## tetragonal Mg1 Pd1 Ru1 Sc1 in P4mm, tetragonal
r2SCAN meta-GGA results
energy width ΔE of the hyperbolic window: 0.00 eV
mean imaginary dielectric constant ε₂ due to interband transitions at wavelengths of 800 to 2500 nm: 36

## tetragonal Ba2 Cu3 Pd1 Sn4 in P-4m2, tetragonal
r2SCAN meta-GGA results
energy width ΔE of the hyperbolic window: 0.00 eV
mean imaginary dielectric constant ε₂ due to interband transitions at wavelengths of 800 to 2500 nm: 31

## orthorhombic Ag5 Sb3 in Cmmm, orthorhombic
r2SCAN meta-GGA results
energy width ΔE of the hyperbolic window: 0.00 eV
mean imaginary dielectric constant ε₂ due to interband transitions at wavelengths of 800 to 2500 nm: 48

## orthorhombic Al5 Ga1 Pd6 in Immm, orthorhombic
r2SCAN meta-GGA results
energy width ΔE of the hyperbolic window: 0.00 eV
mean imaginary dielectric constant ε₂ due to interband transitions at wavelengths of 800 to 2500 nm: 1.8

## tetragonal B2 Mg2 Ni5 Zn1 in P4/mbm, tetragonal
r2SCAN meta-GGA results
energy width ΔE of the hyperbolic window: 0.00 eV
mean imaginary dielectric constant ε₂ due to interband transitions at wavelengths of 800 to 2500 nm: 43

## orthorhombic Al1 Co1 Ti1 in Pnma, orthorhombic
r2SCAN meta-GGA results
energy width ΔE of the hyperbolic window: 0.00 eV
mean imaginary dielectric constant ε₂ due to interband transitions at wavelengths of 800 to 2500 nm: 44

## tetragonal B1 Co2 Hf1 Si1 in I4mm, tetragonal
r2SCAN meta-GGA results
energy width ΔE of the hyperbolic window: 0.00 eV
mean imaginary dielectric constant ε₂ due to interband transitions at wavelengths of 800 to 2500 nm: 31

## rhombohedral Hf2 Ir1 V3 in R-3m, rhombohedral
r2SCAN meta-GGA results
energy width ΔE of the hyperbolic window: 0.00 eV
mean imaginary dielectric constant ε₂ due to interband transitions at wavelengths of 800 to 2500 nm: 51

## orthorhombic Ru1 Zr3 in Immm, orthorhombic
r2SCAN meta-GGA results
energy width ΔE of the hyperbolic window: 0.00 eV
mean imaginary dielectric constant ε₂ due to interband transitions at wavelengths of 800 to 2500 nm: 39

## hexagonal B1 Ca1 Ni3 Pt1 in P6/mmm, hexagonal
r2SCAN meta-GGA results
energy width ΔE of the hyperbolic window: 0.00 eV
mean imaginary dielectric constant ε₂ due to interband transitions at wavelengths of 800 to 2500 nm: 39

## Mg5Rh4Zn in P4/mmm
r2SCAN meta-GGA results
energy width ΔE of the hyperbolic window: 0.00 eV
mean imaginary dielectric constant ε₂ due to interband transitions at wavelengths of 800 to 2500 nm: 31

## LaIr4Se8 in R-3m
r2SCAN meta-GGA results
energy width ΔE of the hyperbolic window: 0.00 eV
mean imaginary dielectric constant ε₂ due to interband transitions at wavelengths of 800 to 2500 nm: 4.3

## Ca2Ga in Pnma
r2SCAN meta-GGA results
energy width ΔE of the hyperbolic window: 0.00 eV
mean imaginary dielectric constant ε₂ due to interband transitions at wavelengths of 800 to 2500 nm: 26

## trigonal Ca1 La1 Pt2 Zn2 in P-3m1, trigonal
r2SCAN meta-GGA results
energy width ΔE of the hyperbolic window: 0.00 eV
mean imaginary dielectric constant ε₂ due to interband transitions at wavelengths of 800 to 2500 nm: 30

## tetragonal In1 Mg5 Pt4 in P4/mmm, tetragonal
r2SCAN meta-GGA results
energy width ΔE of the hyperbolic window: 0.00 eV
mean imaginary dielectric constant ε₂ due to interband transitions at wavelengths of 800 to 2500 nm: 47

## monoclinic Ba3 Ga2 Zn4 in C2/m, monoclinic
r2SCAN meta-GGA results
energy width ΔE of the hyperbolic window: 0.00 eV
mean imaginary dielectric constant ε₂ due to interband transitions at wavelengths of 800 to 2500 nm: 33

## TiAgAu in P4/nmm
r2SCAN meta-GGA results
energy width ΔE of the hyperbolic window: 0.00 eV
mean imaginary dielectric constant ε₂ due to interband transitions at wavelengths of 800 to 2500 nm: 36

## orthorhombic Nb1 Rh5 in Cmmm, orthorhombic
r2SCAN meta-GGA results
energy width ΔE of the hyperbolic window: 0.00 eV
mean imaginary dielectric constant ε₂ due to interband transitions at wavelengths of 800 to 2500 nm: 83

## hexagonal Rh2 Si1 Sr1 in P63/mmc, hexagonal
r2SCAN meta-GGA results
energy width ΔE of the hyperbolic window: 0.00 eV
mean imaginary dielectric constant ε₂ due to interband transitions at wavelengths of 800 to 2500 nm: 34

## Ta5Nb4Au in P4/mmm
r2SCAN meta-GGA results
energy width ΔE of the hyperbolic window: 0.00 eV
mean imaginary dielectric constant ε₂ due to interband transitions at wavelengths of 800 to 2500 nm: 54

## orthorhombic As1 N2 Ti4 in Cmcm, orthorhombic
r2SCAN meta-GGA results
energy width ΔE of the hyperbolic window: 0.00 eV
mean imaginary dielectric constant ε₂ due to interband transitions at wavelengths of 800 to 2500 nm: 45

## monoclinic Pd3 Se2 Te2 in C2/m, monoclinic
r2SCAN meta-GGA results
energy width ΔE of the hyperbolic window: 0.00 eV
mean imaginary dielectric constant ε₂ due to interband transitions at wavelengths of 800 to 2500 nm: 56

## tetragonal Ir3 Pd1 Si4 Sr2 in P-4m2, tetragonal
r2SCAN meta-GGA results
energy width ΔE of the hyperbolic window: 0.00 eV
mean imaginary dielectric constant ε₂ due to interband transitions at wavelengths of 800 to 2500 nm: 46

## MgNiPd4Ga2 in P4/mmm
r2SCAN meta-GGA results
energy width ΔE of the hyperbolic window: 0.00 eV
mean imaginary dielectric constant ε₂ due to interband transitions at wavelengths of 800 to 2500 nm: 57

## hexagonal Al3 C1 Zr5 in P63/mcm, hexagonal
r2SCAN meta-GGA results
energy width ΔE of the hyperbolic window: 0.00 eV
mean imaginary dielectric constant ε₂ due to interband transitions at wavelengths of 800 to 2500 nm: 31

## Ca2Au2Ga3 in C2/m
r2SCAN meta-GGA results
energy width ΔE of the hyperbolic window: 0.00 eV
mean imaginary dielectric constant ε₂ due to interband transitions at wavelengths of 800 to 2500 nm: 45

## BaPd5Ag7 in Imm2
r2SCAN meta-GGA results
energy width ΔE of the hyperbolic window: 0.00 eV
mean imaginary dielectric constant ε₂ due to interband transitions at wavelengths of 800 to 2500 nm: 38

## orthorhombic Ba1 Bi1 Sn4 in Immm, orthorhombic
r2SCAN meta-GGA results
energy width ΔE of the hyperbolic window: 0.00 eV
mean imaginary dielectric constant ε₂ due to interband transitions at wavelengths of 800 to 2500 nm: 44

## rhombohedral B1 La2 Rh6 Sn1 in R-3m, rhombohedral
r2SCAN meta-GGA results
energy width ΔE of the hyperbolic window: 0.00 eV
mean imaginary dielectric constant ε₂ due to interband transitions at wavelengths of 800 to 2500 nm: 46

## monoclinic S3 Se2 Y6 Zn1 in C2/m, monoclinic
r2SCAN meta-GGA results
energy width ΔE of the hyperbolic window: 0.00 eV
mean imaginary dielectric constant ε₂ due to interband transitions at wavelengths of 800 to 2500 nm: 22

## tetragonal As4 Ir3 Ni1 Sr2 in P-4m2, tetragonal
r2SCAN meta-GGA results
energy width ΔE of the hyperbolic window: 0.00 eV
mean imaginary dielectric constant ε₂ due to interband transitions at wavelengths of 800 to 2500 nm: 36

## NiRhSn2 in Pnnm
r2SCAN meta-GGA results
energy width ΔE of the hyperbolic window: 0.00 eV
mean imaginary dielectric constant ε₂ due to interband transitions at wavelengths of 800 to 2500 nm: 30